Simulation summary

cubic Pt4ThK (space group F-43m) | r²SCAN | volume 19.4 Å³ per atom
rhombohedral IrCa2Si (space group R3m) | r2SCAN+rVV10 | volume 27.5 Å³ per atom
rhombohedral HgOS (space group R3) | r2SCAN+rVV10 | volume 19.5 Å³ per atom
tetragonal W6Nb4Ta14GeS3 (space group P4mm) | PBEsol | volume 16.7 Å³ per atom